Computed values

HfHgB (P-3m1, trigonal) by r2SCAN → E<sub>form</sub> -0.6 eV atom⁻¹